First-principles data

Crystal; Space group; Case; measured; Method; Remark; Result
Na2TiMoO6; P4/mmm; -; -; LAK; -; density of electronic states g(E) within roughly 0.2 eV on either side of the Fermi level 0.077 states/eV per atom
bcc elemental antimony; -; -; -; PBE+D3(BJ); -; density of electronic states g(E) within roughly 0.2 eV on either side of the Fermi level 0.601 states/eV per atom
LaScFe4; F-43m; -; -; revPBE; -; "density of electronic states g(E) within roughly 0.2 eV on either side of the Fermi level 1.075 states/eV per atom; spin polarization around the Fermi energy -27.94 %; maximum site-projected spin moment 2.004 μ_B"
ordered Ta0.5Nb0.5VN2; Pmm2, #25; +3% biaxial strain parallel to (001); -; PBE+SOC; -; density of electronic states g(E) within roughly 0.2 eV on either side of the Fermi level 0.103 states/eV per atom
Pb2TiTaO6; P4/mmm, #123; -; -; DFT-PBEsol; -; density of electronic states g(E) within roughly 0.2 eV on either side of the Fermi level 0.293 states/eV per atom
CaPb2Bi2; P-3m1, #164; -; -; DFT-PBE; -; density of electronic states g(E) within roughly 0.2 eV on either side of the Fermi level 0.415 states/eV per atom
MoRe6Co; P-6m2, #187; +2% biaxial strain parallel to (11-20); -; DFT-PBE; doubtful: the average over energy may be far from the value at the Fermi level itself, and can even change the other way; density of electronic states g(E) within roughly 0.2 eV on either side of the Fermi level 0.894 states/eV per atom
orthorhombic platinum monosilicide; -; -; -; DFT-PBEsol; -; "density of electronic states g(E) within roughly 0.2 eV on either side of the Fermi level 0.232 states/eV per atom; polycrystalline shear modulus in the Voigt-Reuss-Hill approximation 75.03 GPa; Young's modulus (Voigt–Reuss–Hill average) 199.6 GPa"
AuPd3In4; P3m1, #156; -; -; DFT (LDA); -; density of electronic states g(E) within roughly 0.2 eV on either side of the Fermi level 0.420 states/eV per atom
copper (Cu); -; -; shear modulus 45 GPa (291 K), Young's modulus 124 GPa (fcc), C11 170 GPa (fcc, single crystal, listed beside 0 K calculations), C12 121.4 GPa (fcc); DFT (LDA); -; "density of electronic states g(E) within roughly 0.2 eV on either side of the Fermi level 0.279 states/eV per atom; average vF 11.50 10⁵ m/s; polycrystalline shear modulus in the Voigt-Reuss-Hill approximation 71.43 GPa; Young's modulus (Voigt–Reuss–Hill average) 191.6 GPa; elastic tensor component C11 248.3 GPa; elastic tensor component C12 177.9 GPa"
PtHg4; Im-3m; -; -; revTPSS; -; density of electronic states g(E) within roughly 0.2 eV on either side of the Fermi level 0.205 states/eV per atom
Hg2AsBr; P3m1, #156; lattice parameters set to Hg2AsCl values; -; PBE+D3(BJ); -; "density of electronic states g(E) within roughly 0.2 eV on either side of the Fermi level 0.277 states/eV per atom; average vF 6.823 10⁵ m/s"
Si2GeC; P-4m2, #115; uniaxial strain ε = +1.6% along [110]; -; DFT-PBEsol; -; "density of electronic states g(E) within roughly 0.2 eV on either side of the Fermi level 0.208 states/eV per atom; average vF 4.987 10⁵ m/s"
Bi2RuAlO6; P4/mmm, #123; -; -; LAK; -; density of electronic states g(E) within roughly 0.2 eV on either side of the Fermi level 0.277 states/eV per atom
NbReS3Te; P3m1, #156; -; -; DFT (LDA); -; density of electronic states g(E) within roughly 0.2 eV on either side of the Fermi level 0.948 states/eV per atom
ZnB2CSi; Pmn21; at 3 GPa; -; DFT-PBEsol; -; density of electronic states g(E) within roughly 0.2 eV on either side of the Fermi level 0.127 states/eV per atom